First-principles data

At the PBEsol level, Mo substituting for In (Mo(In)) in zinc-blende indium arsenide (F-43m) (q = +1, spin state 2S = 2) (remark: the host's gap nearly or wholly closes in this functional) shows a longitudinal force constant ΦL(Mo–As) for the 4 As atoms nearest to Mo of 7.9 eV/Å².